{"compound": "Al4NPBi2", "space_group": "Pm", "method": "MACE-MPA-0 (machine-learned potential)", "remark": "doubtful: it relaxed to a cell whose proportions differ from the given one's by over 8%; without LO-TO splitting", "maximum zone-center phonon frequency (no LO-TO splitting) [cm-1]": 564}
{"compound": "Cs2CdS2", "space_group": "#72", "system": "biaxially strained by -1.6% in the (010) plane", "method": "LDA", "volume [Å3/atom]": 32.0}